formula, case, method, remark, result
interstitial O at the asymmetric 64° grain boundary (8 -9 1 12)/(3 2 -5 -18) in hcp Ru, "site ranked 3 of 159 from the most stable by a learned potential, 0.8 solute atoms per nm²", LAK + Landauer transport, the same calculation in r2SCAN missed its lab check on pure metals' clean boundaries, "Δγ_GB (specific resistance change from the clean GB) 0.012 fΩ m²; specific resistance (resistance × area) 0.711 fΩ m²; electron reflection coefficient R (mean), (8 -9 1 12) side incidence 54.2 %; electron reflection coefficient R (mean), (3 2 -5 -18) side incidence 56.1 %; area-normalised Landauer conductance, G/A 0.7764 ×10¹⁵ S/m²"
"Sn at the Σ3 symmetric tilt GB (coherent twin, plane (112), axis [1-10]) in bcc Mo", "substituting for Mo, 8.22 solute atoms per nm²", PBEsol + Landauer transport, the same calculation in r2SCAN missed its lab check on pure metals' clean boundaries; the solute changed the boundary's structure; may not be converged, "Δγ_GB (specific resistance change from the clean GB) 0.501 fΩ m²; specific resistance (resistance × area) 1.15 fΩ m²; average probability of electron reflection 58.8 %; area-normalised Landauer conductance, G/A 0.5114 ×10¹⁵ S/m²"